Simulation summary

r²SCAN on r²SCAN+rVV10 geometries predicts that a t-ZrO2 (100) slab in vacuum (P42/nmc, 8 cation layers) (indices based on a 3.6 × 3.6 × 5.2 Å unit cell, Cl substituted for 1 O per 37 Å² on each face, 2 Cl per O removed) (remark: not checked against measurements) has a surface energy (mean of both faces, relative to the crystal and free HCl and H2O at 0 K) of 0.5 J/m², an energy relative to the bulk monoclinic (P21/c) phase and free HCl and H2O at 0 K of 232.1 meV per cation, an energy of the crystal that it was cut from relative to the bulk monoclinic (P21/c) phase of 79.8 meV per cation and a magnitude of the difference between its faces' vacuum levels of 0.02 eV.